DFT results

formula  space group  system  functional  remark  result
reaction Al(Cp)* → Al* + (Cp)* on Al/Ir-terminated IrAl(110)  -  -  rev-vdW-DF2  this method missed its lab check  forward activation barrier from the adsorbed reactant 1.16 eV; saddle-point energy with respect to the gaseous reactant -2.18 eV
gaseous TaF2(NH2)  -  name: amidodifluorotantalum  ωB97M-V//ωB97X-D3(BJ)  -  Ta 5d character of the vertically ionized orbital 58 %; Ta 6s character of the vertically ionized orbital 40 %; root-mean-square (RMS) radius of the orbital from which the electron is removed in vertical ionization 1.6 Å
3C-Ag  -  -  PBEsol  not checked against measurements  square of the Drude plasma energy, (ħω_p)² 84.6 eV²
the reaction MoNF* → MoN* + F* on Mo/N-terminated β-Mo2N(001)  -  -  r2SCAN+rVV10//rev-vdW-DF2  the same calculation in rev-vdW-DF2 missed its lab check  forward activation barrier from the adsorbed reactant 1.29 eV
the reaction Al(N(CH3)2)2I* → Al(N(CH3)2)I* + N(CH3)2* on Al/Sc-terminated Al3Sc(111)  -  -  rev-vdW-DF2  this method puts whole depositions too far uphill  ΔE_rxn (species adsorbed separately) 0.11 eV
gas-phase dissociative ionization e⁻ + Ni(MeCp) → Ni⁺ + MeCp + 2 e⁻  -  -  ωB97M-V//ωB97X-D3(BJ)  not checked against measurements; unsure, as CCSD(T) disagrees  thermodynamic energy threshold E_thr at 0 K 10.29 eV
the gas-phase reaction Ir(EtCp)(cod) + H2O → Ir(OH)(cod) + EtCpH  -  cod: 1,5-cyclooctadiene  CCSD(T)//PBE0-D3(BJ)  not checked against measurements; the saddle lies below the separated products; the barrier from the reactants' complex may be much higher  enthalpy of activation at 298 K (one step, relative to separated reactants) 128.6 kJ mol⁻¹
4H-CSi  -  Be_C, in its lowest form at each charge  HSE06  the same atoms are lower as another defect; not checked against measurements  ΔE^f (q = -2, E_F = E_v, hydrostatic, ΔV/V_0 = -1.5%) 235 meV; ΔE^f (q = -2, E_F = E_v, hydrostatic, ΔV/V_0 = +1.5%) -235 meV; ΔE_form (-2% biaxial strain, (001) plane, q = -2, E_F at VBM) 395 meV; ΔE_form (+2% biaxial strain, (001) plane, q = -2, E_F at VBM) -767 meV; formation enthalpy change of the defect in charge state -2 with uniaxial loading along [100] to -1% strain, preferred orientation, Fermi energy at the valence-band edge -25 meV; formation enthalpy change of the defect in charge state -2 with uniaxial loading along [100] to +1% strain, preferred orientation, Fermi energy at the valence-band edge -188 meV
an isolated pair of neutral Fe and Se atoms  -  lowest electronic state found, classical scattering by the repulsive part of the potential, Se striking Fe at rest, by laboratory energy  scalar-relativistic r2SCAN  not checked against measurements  stopping cross section due to elastic nuclear collisions at 241 eV 430 eV Å²; stopping cross section due to elastic nuclear collisions at 724 eV 816 eV Å²; stopping cross section due to elastic nuclear collisions at 2414 eV 1450 eV Å²; stopping cross section due to elastic nuclear collisions at 7242 eV 2180 eV Å²
bilayer of a-Al2O3 on top of a-InGaZnO4  -  O atom (bonded to 3 Al at 1.77 to 1.97 Å; 4.0 Å into the amorphous Al2O3 from the interface) in a stack  HSE06  one small model of the interface  net charge on O from ground-state IAO population analysis -0.88 e
gaseous ScBr  -  -  r2SCAN-D4//PBE0-D3(BJ)  a ground state's spin is unsure  singlet–triplet splitting, E_T − E_S -8.8 kJ mol⁻¹
clean W(110)  -  reaction MoCl5 → MoCl4* + Cl* at a full inhibitor layer of acetic acid (bound by AcOH → C2H3O2* + ½ H2; 7.4 per nm²), 1.48 nm² cell, gas at 10 Pa  transition-state theory on r2SCAN+rVV10  not checked against measurements; each molecule is taken to wait as the bound ion; from a constrained structure, not a true saddle; the adsorbed precursor is ionized, so this holds only at about one per cell; the final products' energy is unknown; the inhibitors move aside, over an unknown barrier; with estimated vibrations  log10 of net reaction events per site per second at 250 °C, disregarding competing reactions -25.6; log10 of net reaction events per site per second at 400 °C, disregarding competing reactions -17.8; log10 of net reaction events per site per second at 550 °C, disregarding competing reactions -14.6
amorphous Al2O3 film surface with an areal OH density of 7.2/nm²  -  reaction PH2(tBu) → PH(tBu)* + H* (PH2(tBu) = (tert-butyl)phosphine), 1.11 nm² cell  r2SCAN+rVV10  this method missed its lab check on barriers; one patch of a glass that a learned potential made; the slab has a lower form  activation barrier relative to the adsorbed state 2.56 eV; transition-state energy relative to the separated reactants 1.62 eV
Sc-doped layered hexagonal GaN (4.17% of cation sites, layers held flat)  -  stress-free, one quasi-random Ga46Sc2N48 cell  r2SCAN  -  cell length a 3.320 Å; c lattice parameter 4.723 Å
Ga-doped wurtzite Al0.67Sc0.33N with Ga on 8.33% of cation sites  -  (0001) film at -1% biaxial strain, one quasi-random Al28Sc16Ga4N48 cell, lowest unconstrained path found for polarization reversal in 48 formula units  r2SCAN  not checked against measurements  switching barrier E_b 69.8 meV per formula unit
bare Si(100) p(2×2) surface with tilted dimers  -  C atom (in CH3; bonded to 3 H, and to Si of the surface; one of 2 alike) of reacted InMe3 (split into CH3In (on Si) and 2 × CH3 (on Si)), coverage 0.85 per nm²  HSE06 ΔSCF on r2SCAN+rVV10 geometries  its lab check passed, but had no case like this; other products may be lower  C 1s XPS binding energy referred to the vacuum level of the surface before adsorption and calibrated to a single measured peak 289.00 eV
single gas-phase pair of neutral N and Ag atoms  -  lowest electronic state found  scalar-relativistic r2SCAN  -  E(HOMO) at a distance of 0.15 Å -5.96 eV; E(HOMO) at a distance of 0.2 Å -5.75 eV; E(HOMO) at a distance of 0.25 Å -5.44 eV; E(HOMO) at a distance of 0.3 Å -4.97 eV; E(HOMO) at a distance of 0.35 Å -5.08 eV; E(HOMO) at a distance of 0.4 Å -5.10 eV
indium gallium oxide (amorphous, 3 In per 1 Ga)  -  In atom (bonded to 6 O; 3.12 Å from the defect) at interstitial H (charge +1; as a hydroxyl; nearest metals In at 2.8 Å, Ga at 2.9 Å, In at 2.9 Å, In at 3.1 Å and In at 3.1 Å)  r2SCAN  not checked against measurements; a learned potential made the glass; includes a lasting rearrangement of the glass; without the cell's charged background, about 0.2 eV higher per unit of positive charge; with the core hole its sign may differ  initial-state ΔBE(In 1s) vs. the In mean in the defect-free film -0.06 eV; ΔE_B(In 1s, initial state) with respect to the same site in the defect-free cell -0.11 eV
gas-phase reaction HF + cyclo[NHSiH2NHSiH2] → NH2SiH2NHSiH2F  -  second reactant: a molecular model of a silazane ring of two Si; surface modeled: silicon nitride  PW6B95-D3(BJ)//ωB97X-D3(BJ)  not checked against measurements; a structure keeps a stray imaginary mode  reaction enthalpy ΔH_r (298 K) -171.9 kJ mol⁻¹
amorphous indium gallium zinc oxide with an atomic ratio of In:Ga:Zn = 2:3:1  -  O atom (neighbours Ga at 1.90 Å (which has 4 O), Ga at 1.93 Å (5 O), Ga at 1.94 Å (5 O), Ga at 2.31 Å (4 O); 2.61 Å from the defect) at interstitial H (charge -1; as H on metal; nearest metals Ga at 1.6 Å, Zn at 1.7 Å, Ga at 2.5 Å, Ga at 3.0 Å and In at 3.0 Å)  LAK on r2SCAN geometries  such values missed their lab check; a learned potential made the glass; usually not the lowest form at this charge; includes a lasting rearrangement of the glass  ¹⁷O quadrupolar coupling constant C_Q 3.67 MHz; quadrupole asymmetry parameter η 0.53
aqueous-phase H2PO4⁻-induced Zn–O cleavage of Zn(OH)(H2O)2–OZn(OH)(H2O)2 (a cluster representing an oxide of In, Ga, Zn or Sn, such as IGZO or ITO)  -  3 further explicit waters, etchant at 1 mol/L, a path on which the metal first binds the new group  B3LYP-D4/C-PCM  this method missed its lab check; the metal has fewer neighbors than in many solids, so may react far more easily than its film; the metal may hold too few waters; ωB97M-V's barriers on metals are below measured ones; forms with a further bridge, which can be much lower, were left out  rise in G at 25 °C evaluated between the same two points as the ωB97M-V barrier 22.7 kJ mol⁻¹
ferroelectric orthorhombic HfO2  -  B_Hf  DD-RSH-CAM  a charge may not be stable; the carriers may be the host's own; this method missed its lab check  (+2/+3) triple donor level above the valence band 1.43 eV; (+2/+3) triple donor level below the conduction band 5.68 eV; (+1/+2) double donor level above the valence band 1.56 eV; (+1/+2) double donor level below the conduction band 5.55 eV
zinc-blende SiGe  F-43m  Sb on Si's site next to interstitial H, an ordered alloy, net spin 0 μB at charge +2 and 1 μB at charge +1, in a metastable form at charge +1  DD-r2SCAN + one-dimensional multiphonon theory with HSE06 coupling  one charge is never the lowest (negative U); the pair isn't bound at some charges; other routes probably dominate; such values missed their lab check badly, and real capture can be far faster  direct nonradiative multiphonon hole capture cross section at T = 300 K, initial charge state +1 2.9e-23 cm²
beta-Ga2O3  C2/m  Sn_Ga, octahedral Ga site, charge +1, no free-carrier scattering, 1e20 defects/cm³, averaged over directions  HSE06 (partly with r2SCAN force constants) + T-matrix and Boltzmann transport  the same calculation in r2SCAN missed its lab check on dopants that give free carriers; the defect's scattering is probably a little low  phonon thermal conductivity at 200 K 25.2 W/m-K; phonon thermal conductivity at 400 K 11.2 W/m-K; phonon thermal conductivity at 600 K 7.36 W/m-K
dissociation of SiI3N(C(CH3)(NCH3))(CH3)* into Me-amd* and SiI3* on Ni/Si-terminated NiSi(111)  -  Me-amd: N,N'-dimethylacetamidinate  harmonic transition-state theory on optB88-vdW//rev-vdW-DF2  the same calculation in rev-vdW-DF2 missed its lab check on barriers; a lower, chelated state may have been missed; a lower path, on which other bonds change too, may exist; only an estimate, as no saddle converged  base-10 logarithm of the forward reaction rate constant in s⁻¹ at 200 °C 4.3; base-10 logarithm of the forward reaction rate constant in s⁻¹ at 300 °C 5.8; base-10 logarithm of the forward reaction rate constant in s⁻¹ at 400 °C 6.8
vapor-phase elimination of atomic O from RuOF3 to give RuF3  -  -  PBE0-D3(BJ)//ωB97X-D3(BJ)  not checked against measurements  bond dissociation energy at 0 K 3.82 eV
the gas-phase dissociative electron attachment e⁻ + AsCl → As⁻ + Cl  -  -  ωB97M-V//ωB97X-D3(BJ)  not checked against measurements  thermodynamic energy threshold E_thr at 0 K 2.38 eV
gas-phase silylation Ir(Me-amd)(CO)2 + SiH4 → Ir(SiH3)(CO)2 + HMe-amd  -  HMe-amd: N,N'-dimethylacetamidine, Me-amd: N,N'-dimethylacetamidinate  ωB97X-D3(BJ)  -  molar entropy of the transition structure for elementary step 2 of 2 on the singlet PES relative to the separated reactants (298 K, 1 bar) -157.4 J/(mol K); ZPE contribution to ΔH‡ referenced to infinitely separated reactants (singlet channel, step 2 of 2) 1.3 kJ mol⁻¹
thermal ALD of Mo on Mo(110) from MoH2Cp2, then H2O2  -  doses: 10 Pa for 2 s then 100 Pa for 10 s, with 5 s purges  a mean-field microkinetic model on rev-vdW-DF2 (worse than guessing on published processes)  this model missed its lab check; the model has no sink for the precursor's carbon, so any that stays limits growth; saturation is unsure, as dense layers rebuild the surface; self-limited growth  net areal density of Mo atoms added per cycle at 400 °C 1.5 atoms/nm²
L12 HfIr3  -  r2SCAN structure  PBEsol  -  ⟨v_F⟩ 5.80 ×10⁵ m/s
CoSi  P2_13  -  r2SCAN  -  average Bader charge of Co -0.54 e; average Bader charge of Si 0.54 e
amorphous SiO2 film surface with an areal OH density of 4.1/nm²  -  reaction O-H* + HfCl4 → O-HfCl3* + HCl at a full inhibitor layer of (3-aminopropyl)triethoxysilane (bound by APTES + H* → SiC7H18NO2* + C2H6O; 1.4 per nm²), less one molecule per cell,, 1.45 nm² cell, gas at 10 Pa  transition-state theory on rev-vdW-DF2//r2SCAN+rVV10  not checked against measurements; one patch of a glass that a learned potential made; the slab has a lower form; with estimated vibrations  Arrhenius activation energy for reaction from the adsorbed state (250 °C) 0.76 eV; log10 k_fwd (k_fwd in s⁻¹, adsorbed reactant) at 250 °C 5.8; log k_b (base 10, backward reaction, s⁻¹) at 250 °C 12.5; log10 of the reaction probability at 250 °C 0.0